Compound & Symmetry & Case & Method & Remark & Result \\
\hline
perovskite InCrO3 & - & - & r²SCAN+rVV10 & not the ground state & mean atomic volume 10 A^3/atom \\
Sc4BBrCl4 & C2/m & neutral B-on-Cl antisite (4-fold site), 30-atom cell & r2SCAN & - & average outward displacement of the defect's nearest neighbors -0.314 angstrom; displacement d_max of the most displaced host atom 0.657 angstrom \\
tetragonal ordered ZnS0.5Se0.25Te0.25 & P-4m2, no. 115 & neutral vacant Se site (VSe), 32 atoms per supercell, pure elements as reference & r2SCAN & - & E_form 4.0 eV \\
orthorhombic NbW6Mo5 & Immm, no. 71 & (001) surface plane, slab thickness = 20.1 Å & PBEsol & - & surface formation energy 3.4 J m⁻² \\